* monoclinic TeSe2 [No. 5], two-dimensional (2D) nanosheet, 3L: HISS IP 5.86 eV
* triclinic K2B2S7 [No. 2], substitutional Sr on the K site (Sr_{K}), 1 out of 8: DFT-PBEsol total spin moment ms of the cell 1 Bohr magnetons, maximum spin magnetic moment on a single atom 0.220 Bohr magnetons
* tetragonal Ti-Ru-Pt compound Ti3Ru2Pt [No. 123]: DFT-PBEsol frequency of the lowest Γ-point optical mode (negative values denote imaginary frequencies) 87.01 1/cm
* orthorhombic ZrTa5C6 (zirconium tantalum carbide) [No. 65]: DFT-PBEsol E_f -0.72 eV per atom
* wolframite-type TaScO4 [No. 13], substitutional Cd on the Sc site (Cd_{Sc}), 1 out of 4: DFT-PBEsol ΔE_sub 8.32 eV
* triclinic CuPtF6 (copper platinum fluoride) [No. 2], substitutional Cr on the Cu site (Cr_{Cu}) (site 1 of 2), 1 out of 6: DFT-HSE06 (remark: doubtful) calculated maximum gap around the Fermi energy 2.025 eV
* ordered Hf0.4Zr0.6S1.4Se0.6, two-dimensional (2D) nanosheet: optB86b-vdW IP 6.12 eV
* cubic RuPdP (ruthenium palladium phosphide) [No. 216], (110)-oriented surface, 9.8 Å thick film: DFT-HSE06 electronic DOS in a window of about ±0.2 eV centered on the Fermi energy 0.315 states/eV per atom
* hexagonal Ti-Co-Al compound TiCoAl [No. 189]: DFT-PBEsol frequency of the lowest Γ-point optical mode (negative values denote imaginary frequencies) 146.7 1/cm
* monoclinic ordered Ta0.875Nb0.125C [No. 10]: DFT-r2SCAN electronic DOS in a window of about ±0.4 eV centered on the Fermi energy 0.306 states/eV per atom
* ReO3-type ScF3: DFT-HSE06 a-axis length 4.034 Å [lab value: a = 4.01 Å (cubic, A-site-vacant perovskite)]
* cubic Ti-Nb-W-Al compound TiNbWAl [No. 216]: PET-OMat-S (machine-learned potential) longitudinal wave speed cL in a polycrystal 5.155 km s⁻¹, transverse sound velocity vt of the polycrystalline aggregate 2.352 km s⁻¹, θD from elastic constants 309.2 K
* IrPTe [P21/c]: DFT-r2SCAN conduction-band effective mass 0.73 m_e
* Bi5SbS3Te6, neutral S vacancy (V_{S}) (site 2 of 3) in a sheet, vs. pure elements, 30 atoms/cell: DFT (LDA) (remark: doubtful: it includes the strain energy of another functional's geometry) formation enthalpy 1.61 eV
* (10-10) trigonal Co-Pt-Cu compound CoPtCu4 surface [No. 164], 9.0 Å thick film: optPBE-vdW (remark: doubtful: it includes the strain energy of another functional's geometry) γ_surf 1.65 J m⁻²
* orthorhombic BiMg2PO6 [No. 63], substitutional Se on the O site (Se_{O}) (4-fold site), 1 out of 24: DFT-HSE06 a-axis length 7.946 Å, cell length b 12.18 Å, unit-cell edge length c 5.393 Å, average distance from the impurity site to the 4 nearest atoms 2.553 Å, change in cell volume per atom 5.350 %
* cubic UB12 (uranium boride) [No. 225], (001)-oriented surface, 11.1 Å thick film: DFT-r2SCAN mean nearest-neighbour (NN) spacing 1.752 Å, film thickness measured between the outermost atomic centers 9.558 Å, shortest interatomic distance 1.619 Å
* La2Pt3Al4Sn [P-4m2], neutral Al vacancy (site 3 of 3), 30-atom cell, from the pure elements: DFT-HSE06 (remark: doubtful: it includes the strain energy of another functional's geometry) formation enthalpy 1.28 eV
* (010) monoclinic ordered Cd0.4Hg0.4Zn0.2S surface [No. 8], 6.1 Å thick film: DFT-HSE06 calculated bandgap 2.35 eV
* Ca3Sn5 [Cmcm]: HISS calculated bandgap 0.00 eV
* (100) triclinic Ag-Cu compound Ag7Cu2 surface [No. 2], 14.4 Å thick film: MEAM (force field) (remark: doubtful: a label or description may not fit the structure that was computed) γ_surf 0.96 J m⁻²
* tetragonal Co-Pt-Sn compound CoPt9Sn2 [No. 123], neutral Co antisite on the Sn site (Co_{Sn}), 24-atom supercell: PBEsol+DMFT (remark: not the ground state) long-time d-shell moment in the paramagnet (maximum over sites) 1.936 Bohr magnetons, largest unscreened (instantaneous) d-shell local moment 2.099 Bohr magnetons
* BaAg2GeS4 [I222], (001) surface, 8.0 Å film: DFT-PBEsol CBM depth below vacuum 3.58 eV
* (11-20) hexagonal Mo2TaCN2 surface [No. 187], 8.7 Å thick film: DFT-HSE06 workfunction 4.53 eV
* triclinic ordered TiTa0.75Nb0.25C2 [No. 2], neutral Nb antisite on the Ta site (Nb_{Ta}) (site 1 of 2), vs. pure elements, 32 atoms/cell: r2SCAN+SOC (remark: doubtful: it includes the strain energy of another functional's geometry) formation enthalpy 0.20 eV
* tetragonal CuCo2Te4 (copper cobalt telluride) [No. 141], substitutional Br on the Te site (Br_{Te}), 1 out of 16: HISS electronic DOS in a window of about ±0.4 eV centered on the Fermi energy 0.203 states/eV per atom
* monoclinic TaZrHfTiSe8 [No. 10]: rVV10 calculated bandgap 0.00 eV
* hexagonal SrAuAs (strontium gold arsenide) [No. 187], (11-20)-oriented surface, 4.4 Å thick film: WC IP 3.21 eV
* (001) monoclinic WTa2Ge3Si3 surface [No. 5], 19.8 Å thick film: DFT-HSE06 (remark: doubtful: it includes the strain energy of another functional's geometry) γ_surf 2.07 J m⁻²
* tetragonal ordered Hg0.75Zn0.25Se [No. 121]: DFT-r2SCAN a-axis length 6.050 Å, unit-cell edge length c 12.08 Å
* orthorhombic Cr4Nb4CN3 [No. 38]: DFT (LDA) electronic DOS in a window of about ±0.4 eV centered on the Fermi energy 0.423 states/eV per atom
* rhombohedral Co-Cu compound Co4Cu [No. 166]: N12 net magnetic moment μ 1.21 μ_B/atom